Calculated properties

Within DFT-PBE, tetragonal Cs2RbGa9 [I-4m2, No. 119] is found to have an energy of mixing ΔE_mix (reference states: RbGa3 and CsGa3, both in space group I-4m2) of -0.860 meV per atom.